Computed values

With DFT-r2SCAN, we obtain for an H atom (neighbours In at 1.86 Å (which has 5 O), In at 1.88 Å (4 O); nearest O at 2.63 and 2.63 Å) at an O vacancy holding one H (charge +1; as H on metal; the missing O was bonded to 2 In and 1 Zn; nearest metals In at 2.1 Å, In at 2.1 Å, Zn at 2.3 Å, Ga at 2.9 Å and Zn at 3.1 Å) in InGaZnO$_{4}$ (amorphous) (remark: such values missed their lab check, which had only other elements; a learned potential made the glass; the structure isn't a minimum in HSE06) a nuclear quadrupole coupling constant C_Q of ²H of 0.069 MHz and a quadrupolar asymmetry of 0.14.